Computed values

Crystal, Space group, Method, Remark, Total magnetic moment per atom [Bohr magnetons per atom]
MnAgCs₂Cl₆, Fm3̄m, r²SCAN+U+rVV10, -, 0.40
FeRbO₂, P4₁2₁2, r²SCAN+U, -, 0.00
LiCs₂AsO₄, Cmc2₁, DFT (r2SCAN), -, 0.00
GdC₆, R3̄m, DFT (r2SCAN), -, 0.00
Ni₃Si, P6₃/mmc, DFT (r2SCAN), -, 0.00
BiPbKF₆, P6̄, DFT (PBE), -, 0.00
Cs2BaSnI6, P4/mmm, HSEsol, -, 0.00
MnCoO₂, Pmc2₁, r²SCAN+U, -, 0.50
BiIrS, P213, DFT (r2SCAN), -, 0.00
OsFeO₄, P312, r²SCAN+U, -, 0.67
Bi₂Ti₂K₂O, I4/mmm, DFT (r2SCAN), -, 0.00
Ni₃NaGeS₂, R3̄m, r²SCAN+rVV10, the magnetic order is undecided, 0.00